Simulation summary

DFT-r2SCAN predicts that a Ga atom (neighbours O at 1.79, 1.81, 1.84 and 1.84 Å; nearest metal In at 2.97 Å; 2.38 Å from the defect) at interstitial H (charge +1; as a hydroxyl; nearest metals Ga at 2.4 Å, Zn at 2.6 Å, Ga at 3.2 Å, In at 3.2 Å and Ga at 3.4 Å) in amorphous InGaZnO4 of low density (4.75 g/cm³) (remark: not checked against measurements; a learned potential made the glass; includes a lasting rearrangement of the glass; without the cell's charged background, about 0.2 eV higher per unit of positive charge; with the core hole its sign may differ) has an initial-state contribution to the Ga 1s binding energy shift from the average over Ga atoms in the defect-free film of -0.29 eV and an initial-state Ga 1s core-level shift (CLS) from the same atom's binding energy in the pristine structure of 0.41 eV.